Calculated properties

compound; space group; theory; remark; net magnetic moment μ [Bohr magnetons per atom]
K2LiNbO4; P2_1, no. 4; r²SCAN; -; 0.0
SrGa6; Cmmm, no. 65; r²SCAN; -; 0.0
CsHI2; I4/mcm, no. 140; rev-vdW-DF2; -; 0.0
LuAlN2; P3m1, no. 156; r2SCAN+rVV10; -; 0.0
GaGeTe (gallium germanium telluride); R-3m, no. 166; vdW-DF3-opt2; -; 0.0
Sr3SiO; C2221; HSE; -; 0.0
HfBCl; Cmcm, no. 63; r2SCAN+rVV10; -; 0.0
tetragonal BaZn2As2; -; r2SCAN+rVV10; -; 0.0
Hg3CdSe; P4/nmm, no. 129; r2SCAN+rVV10; -; 0.0
Cs4SnSiP4; P-42m, no. 111; r2SCAN+rVV10; -; 0.0
Tl2SnF6; P-3m1, no. 164; GGA-PBEsol; -; 0.0
La2Cl3 (lanthanum sesquichloride); I4/mmm, no. 139; r2SCAN+rVV10; the magnetic order is undecided; 0.2